Simulation summary

[r2SCAN+D3(BJ)-ATM] BaSr3N4Cl2 in P1, triclinic: density of states N(E) averaged over approximately E_F ± 0.4 eV = 0.381 states/eV per atom, excess enthalpy over a mechanical mixture of C2/c Sr2N2Cl and C2/c Ba2N2Cl = 8.242 meV atom⁻¹
[rVV10] PbSiTe3 in P-31m, trigonal: density of states N(E) averaged over approximately E_F ± 0.4 eV = 0.564 states/eV per atom, maximum zone-centre vibrational frequency of the computational cell = 427.0 cm⁻¹
[DFT-LDA] epsilon-Ti2N: density of states N(E) averaged over approximately E_F ± 0.4 eV = 0.533 states/eV per atom
[HSE06 hybrid DFT] Nb2CrMo3 in R-3m, rhombohedral: density of states N(E) averaged over approximately E_F ± 0.4 eV = 0.679 states/eV per atom, shear modulus (VRH average) = 60.74 GPa, Young's modulus (Voigt–Reuss–Hill average) = 168.3 GPa, maximum zone-centre vibrational frequency of the computational cell = 367.8 cm⁻¹, excess enthalpy over a mechanical mixture of Fd-3m NbCr2 and Fd-3m NbMo2 = 5.516 meV atom⁻¹, Hill-averaged Poisson ratio = 0.385
[r2SCAN meta-GGA] Ta2TiMo9 in Immm, orthorhombic: density of states N(E) averaged over approximately E_F ± 0.4 eV = 0.563 states/eV per atom, maximum zone-centre vibrational frequency of the computational cell = 292.4 cm⁻¹, excess enthalpy over a mechanical mixture of Fm-3m TaMo3 and Fm-3m TiMo3 = -3.707 meV atom⁻¹
[r2SCAN meta-GGA] LaCuGa3 in Fmm2, orthorhombic: density of states N(E) averaged over approximately E_F ± 0.4 eV = 0.305 states/eV per atom
[TM] alpha-Zr in P6_3/mmc, hexagonal: density of states N(E) averaged over approximately E_F ± 0.4 eV = 1.131 states/eV per atom
[rMGGAC] La6As2SbBi3 in C2/m, monoclinic, P = 6 GPa: density of states N(E) averaged over approximately E_F ± 0.4 eV = 0.145 states/eV per atom